{"formula": "Cl-covered Ge(001)-2×1", "case": "reaction H2(g) + Cl* → H* + HCl(g) (exchange with a surface group; the two bonds swap partners) at a surface Ge atom, 2.56 nm² cell", "xc": "rev-vdW-DF2//r2SCAN+rVV10", "remark": "not checked against measurements", "adsorption energy before reaction (negative if bound) [eV]": -0.03, "reaction energy (from the separated reactants to the separated products) [eV]": 0.58, "reaction energy (from the separated reactants to the adsorbed products, before desorption) [eV]": 0.50, "desorption energy of the gaseous product [eV]": 0.07}
{"formula": "reaction CN* → C* + N* on Al/Ni-terminated NiAl(110) precovered with 10.7 O per nm²", "case": "A = 0.94 nm²", "xc": "optB88-vdW//rev-vdW-DF2", "remark": "not checked against measurements; the surface itself rearranges", "reaction energy (each species adsorbed separately) [eV]": -0.20}
{"formula": "SiMe3(OMe) adsorbed on Si(100)-(2×1), with one Cl on each dimer atom", "case": "non-dissociative adsorption, θ = 0.85 nm⁻²", "xc": "r2SCAN+rVV10", "shortest nonbonded distance from adsorbate O to surface Cl [Å]": 3.13}
{"formula": "c-BP", "case": "oxygen-on-phosphorus substitution (O_P)", "xc": "HSE06", "remark": "this method missed its lab check on levels", "zero phonon line (electron capture at charge +1) [eV]": 1.20, "relaxation energy (electron capture at charge +1) [eV]": 0.14, "mean phonon energy (electron capture at charge +1) [meV]": 68, "lower bound on the Huang Rhys factor (electron capture at charge +1)": 2.1, "classical barrier to nonradiative capture (electron capture at charge +1) [eV]": 1.96, "emission peak if radiative (electron capture at charge +1) [eV]": 1.06}
{"formula": "wurtzite GaN", "case": "indium-on-gallium substitution (In_Ga), neutral defect, directionally averaged", "xc": "HSE06 (partly with r2SCAN force constants) + T-matrix and Boltzmann transport", "remark": "the same calculation in r2SCAN missed its lab check", "threshold defect concentration (lowering the lattice thermal conductivity at 300 K by 10%) [cm⁻³]": 1.3e+19, "threshold defect concentration (lowering the lattice thermal conductivity at 300 K by 50%) [cm⁻³]": 2.2e+20}
{"formula": "reaction NI3(g) → NI2(g) + I(g)", "xc": "r2SCAN-D4//ωB97X-D3(BJ)", "remark": "not checked against measurements", "bond dissociation energy at 0 K [eV]": 0.73}
{"formula": "W(110) (clean surface)", "case": "reaction HexSH → C6H13S* + H* (by C-H scission; HexSH = hexanethiol), supercell area of 1.13 nm²", "xc": "r2SCAN+rVV10", "C-H distance at the transition state (a bond that the reaction breaks) [Å]": 1.62, "lower bound on the transition state's imaginary frequency [cm-1]": 1024}
{"formula": "RuAl (CsCl prototype), Σ5 (310)[001] symmetric tilt GB, Cu on Ru site", "case": "one Ru atom replaced by solute per 0.84 nm² of GB, 3.2 Å from the boundary plane", "xc": "r2SCAN", "remark": "not checked against measurements", "segregation energy from a substitutional site in bulk RuAl (negative if bound) [eV]": 0.29}
{"formula": "one rhodium atom on free-standing monolayer 1H-MoSe2 with a vacancy of one molybdenum and all its six selenium neighbours", "case": "where the atom settles on the sheet", "xc": "r2SCAN+rVV10", "Bader charge of Rh [e]": -0.12, "Hirshfeld moment of Rh [μB]": 0.60, "net spin moment [μB]": 3, "shortest Rh-Se distance [Å]": 2.38, "shortest Rh-Mo distance [Å]": 2.48}
{"formula": "tetragonal (P42/nmc) Hf0.5Zr0.5O2 with B on 12.5% of the cation sites and compensating vacancies on 3.12% of the O sites", "case": "stress-free, one quasi-random Hf14Zr14B4O62 cell", "xc": "HSE06 on r2SCAN+rVV10 geometries", "remark": "the same calculation in r2SCAN+rVV10 missed its lab check; the tetragonal cell is distorted, and is tetragonal only on average", "energy relative to the polar Pca21 phase [meV per formula unit]": 90.5}
{"formula": "low-cristobalite SiO2 (101) facet terminated by single silanols at 4.9/nm²", "case": "surface O atom (bonded to Si, and to Mo of the adsorbate; 0.3 Å below the adsorbate-free surface's top heavy atom) beside the adsorbed product of the step O-Mo(NtBu)2(NMe2)* + H → O-Mo(NtBu)2* + HNMe2 (earlier: Mo(NtBu)2(NMe2)2 binds at O-H and loses NMe2 as HNMe2), coverage = 0.61/nm2", "xc": "HSE06 ΔSCF on r2SCAN+rVV10 geometries", "remark": "its lab check passed, but had no case like this; the product may have lower forms", "core-level O 1s binding energy (from the vacuum level of the adsorbate-free surface, calibrated to one measured line) [eV]": 536.52, "core-level O 1s binding-energy shift (relative to the substrate's own line) [eV]": -1.43}
{"formula": "gaseous SiBr3I⁻", "case": "doublet, anion of: tribromoiodosilane", "xc": "ωB97X-D3(BJ)", "Hirshfeld charge on the Si atom [e]": 0.11, "least positive Hirshfeld charge on one Br atom [e]": -0.30, "most positive Hirshfeld charge on one Br atom [e]": -0.22, "Hirshfeld charge on the I atom [e]": -0.36, "Hirshfeld spin population on the Si atom": 0.38, "lowest Hirshfeld spin population on one Br atom": 0.05}
{"formula": "gas-phase reaction HCl + Si(CH3)(OSiH3)3 → CH4 + SiCl(OSiH3)3", "case": "second reactant: a molecular model of a methyl; surface modeled: a low-k organosilicate", "xc": "transition-state theory with Eckart tunneling on CCSD(T)//ωB97X-D3(BJ)", "remark": "not checked against measurements", "log10 of the rate constant in cm³ molecule⁻¹ s⁻¹ (100 °C, high-pressure limit)": -37.8, "log10 of the rate constant in cm³ molecule⁻¹ s⁻¹ (200 °C, high-pressure limit)": -32.7, "log10 of the rate constant in cm³ molecule⁻¹ s⁻¹ (300 °C, high-pressure limit)": -29.4, "log10 of the rate constant in cm³ molecule⁻¹ s⁻¹ (400 °C, high-pressure limit)": -27.0}
{"formula": "beryllium–arsenic neutral-atom pair in isolation", "case": "lowest-energy state found, with respect to the isolated atoms", "xc": "scalar-relativistic PBE0", "remark": "not checked against measurements", "interaction energy (0.35 Å apart) [eV]": 773.6, "interaction energy (0.4 Å apart) [eV]": 566.0, "interaction energy (0.45 Å apart) [eV]": 418.3, "interaction energy (0.5 Å apart) [eV]": 309.9, "interaction energy (0.6 Å apart) [eV]": 174.4, "interaction energy (0.7 Å apart) [eV]": 103.6}
{"formula": "MgO", "sg": "Fm-3m, cubic", "case": "pure shear stress on the (001) plane in the [110] direction", "xc": "HSE06 on r2SCAN geometries", "remark": "the same calculation in r2SCAN missed its lab check", "ideal shear strength (estimated at r2SCAN's peak strain) [GPa]": 25.0}
{"formula": "gaseous Pb(OH)2", "case": "name: dihydroxolead", "xc": "ωB97M-V without VV10//ωB97X-D3(BJ)", "remark": "not checked against measurements", "mean static electronic polarizability [Å³]": 7.51}